First-principles data

AlIn<sub>3</sub>AsSb<sub>3</sub> [Amm2], sulfur replacing arsenic, 1/4 substitution; r2SCAN meta-GGA; substitution energy 0.1 eV
MgBa<sub>2</sub>SbO<sub>6</sub> [Fm-3m], arsenic replacing antimony, 1/4 substitution; DFT (PBEsol); density of states within about 0.4 eV of the Fermi level 0.620 states/eV per atom
LaCu2Au [Cmcm]; BEEF-vdW; formation energy -0.3 eV/atom
MnNi2Zn [Fm-3m], Co substituting for Ni, 1 in 16; DFT (PBEsol); substitution energy 0.1 eV
TaRu2Fe [Fm-3m], (110) surface, 4.3 Å film; DFT (PBEsol); work function 4.6 eV
Ti4GeC2P [P-6m2]; r2SCAN+SOC; density of states within about 0.4 eV of the Fermi level 0.384 states/eV per atom
YScIn2N4 [P21/m], (010) surface, 5.0 Å film; r2SCAN+SOC (remark: doubtful: it includes the strain energy of another functional's geometry); surface energy 2.1 J/m2
Mo<sub>4</sub>Sc<sub>3</sub> (100) surface [I4/mmm], slab thickness = 4.8 Å; DFT (PBEsol); surface energy 2.3 J/m2
RhTi<sub>2</sub> [I4/mmm], hafnium replacing rhodium, 1/9 substitution; optPBE-vdW; substitution energy 2.9 eV
AgCuPt<sub>2</sub>Mn<sub>4</sub> [C222]; DFT (PBEsol) (remark: not the ground state); formation energy 0.1 eV/atom
AcKCl<sub>4</sub> [P4/mmm], lithium replacing potassium, 1/4 substitution; r2SCAN+D4; calculated widest gap near the Fermi level 5.020 eV; calculated gap between filled and empty levels 5.020 eV
D022 Al<sub>3</sub>V, zinc replacing vanadium, 1/9 substitution; DFT (PBEsol); density of states within about 0.4 eV of the Fermi level 0.367 states/eV per atom
chalcopyrite ZnSiP2 [I-42d], Pb substituting for Zn, 1 in 8; DFT (PBEsol) (remark: doubtful); net spin moment of the cell 0.204 μB; largest spin moment on one atom 0.026 μB
LiAgUF8 [I-4m2]; HSE06 hybrid DFT; highest zone-centre vibration of the computed cell 586.4 cm⁻¹
AgCl, (001) film, about 8 Å thick; r2SCAN meta-GGA; ionization energy 5.5 eV
AgTi<sub>2</sub> (100) surface [I4/mmm], slab thickness = 5.8 Å; r2SCAN meta-GGA; work function 3.6 eV
HgMgSe<sub>2</sub> (100) surface [Pna2<sub>1</sub>], slab thickness = 11.1 Å; TM (remark: doubtful: it includes the strain energy of another functional's geometry); surface energy 0.3 J/m2
PdPtZr<sub>6</sub> [Pm-3], neutral zirconium antisite on the platinum site, vs. pure elements, 32 atoms/cell; SevenNet-l3i5 (machine-learned potential); formation energy 2.6 eV
WAl<sub>2</sub>O<sub>6</sub> (11-20) surface [P-31m], slab thickness = 9.5 Å; DFT-LDA (remark: doubtful: it includes the strain energy of another functional's geometry); surface energy 1.8 J/m2
Pt<sub>4</sub>S<sub>3</sub>Se<sub>5</sub> [Cm], ultrathin sheet, 2 monolayers; HISS (remark: doubtful); ionization energy 5.5 eV
AlMo<sub>2</sub>Ti (110) surface [F-43m], slab thickness = 6.6 Å; r2SCAN meta-GGA; work function 4.5 eV
monoclinic Gd<sub>2</sub>SiO<sub>5</sub>, samarium replacing gadolinium (9-fold site), 1/8 substitution; HISS; calculated gap between filled and empty levels 5.602 eV; net spin moment of the cell 54 μB; largest spin moment on one atom 6.878 μB
In<sub>2</sub>ZnMg<sub>6</sub> [P-62m]; MS2; density of states within about 0.4 eV of the Fermi level 0.392 states/eV per atom
Rh<sub>4</sub>UYB<sub>4</sub>C<sub>2</sub> [Cmmm]; PET-OMat-S (machine-learned potential); bulk modulus 206 GPa